First-principles data

Q: What does r2SCAN give for a (110)-oriented CaInAs surface [P4/nmm] (d_slab = 11.7 Å)?
A: The work function φ is 4.26 eV.

Task: estimate the PBEsol+SOC result for a (110)-oriented ScVFe2 surface [P4/mmm] (d_slab = 6.2 Å) (remark: doubtful).
Answer: work function φ 4.12 eV

Task: estimate the vdW-DF2 result for a (001)-oriented Ag2In surface [I4_1/amd] (d_slab = 12.6 Å).
Answer: work function φ 4.51 eV

Task: estimate the PBEsol result for the (11-20) surface of LaYGa2Al2 [P-3m1] (8.6 Å film).
Answer: work function φ 4.01 eV

Q: What does r2SCAN give for a (0001)-oriented MoGe2 surface [P6_222] (d_slab = 13.5 Å)?
A: The work function φ is 4.29 eV.

Task: estimate the MS-B86bl result for a (110)-oriented TiWB2 surface [Amm2] (d_slab = 5.5 Å).
Answer: work function φ 4.21 eV

Task: estimate the PBEsol result for a (001)-oriented PdPS surface [P2_13] (d_slab = 5.8 Å).
Answer: work function φ 5.16 eV

Task: estimate the PBEsol result for a (110)-oriented IrCoAl2 surface [P4/mmm] (d_slab = 8.3 Å).
Answer: work function φ 5.05 eV

Task: estimate the LDA result for an isolated sheet of NiTeS [P3m1] (1L) (remark: doubtful).
Answer: work function φ 4.65 eV

Task: estimate the r2SCAN+SOC result for a (10-10)-oriented ScPd2Ga surface [P6_3/mmc] (d_slab = 7.4 Å).
Answer: work function φ 3.89 eV

Task: estimate the HSE12 result for a slab cut parallel to the (110) plane of WCr3 (ca. 8 Å thick).
Answer: work function φ 4.89 eV

Task: estimate the r2SCAN result for a (101) film of Nb5Al3 (about 11 Å thick, with Hf for the outermost Nb).
Answer: work function φ 3.93 eV

Task: estimate the r2SCAN+rVV10 result for a (010)-oriented LuNi surface [Pnma] (d_slab = 4.0 Å).
Answer: work function φ 3.46 eV

Q: What does TASK give for a (10-10)-oriented Zr3CuAl3Si2 surface [P-62m] (d_slab = 17.4 Å)?
A: The work function φ is 3.22 eV.

Task: estimate the SOGGA result for a (11-20)-oriented CoNi4Cu3 surface [P3m1] (d_slab = 3.7 Å).
Answer: work function φ 4.49 eV

Task: estimate the HSE06 result for the (110) surface of Y5Bi4S [I4/m] (13.6 Å film).
Answer: work function φ 3.74 eV

Q: What does PBEsol give for a (100)-oriented Ta2CoSi2 surface [C2/m] (d_slab = 16.8 Å)?
A: The work function φ is 4.41 eV.

Task: estimate the HSE06 result for a sheet of Cr3CoTe8 [C2/m] (2 layers).
Answer: work function φ 5.55 eV

Task: estimate the HSE06 result for the (001) surface of In3Ga2Te5 [I4/mmm] (15.0 Å film).
Answer: work function φ 4.62 eV

Task: estimate the HISS result for the (010) surface of Co3PdNi6 [P21/m] (3.5 Å film) (remark: doubtful).
Answer: work function φ 4.50 eV

Q: What does r2SCAN give for a (10-10)-oriented Ti2Co3Ge surface [P6_3/mmc] (d_slab = 4.2 Å)?
A: The work function φ is 4.17 eV.

Task: estimate the PBEsol result for a (100)-oriented Ni2AgSn surface [Ama2] (d_slab = 6.6 Å).
Answer: work function φ 4.65 eV

Task: estimate the PBEsol result for a (110)-oriented Au3Ag2In2 surface [C2/m] (d_slab = 7.6 Å).
Answer: work function φ 4.39 eV

Q: What does HSE06 give for a (110)-oriented NbRu3Co2Al4 surface [P4mm] (d_slab = 8.5 Å)?
A: The work function φ is 4.63 eV.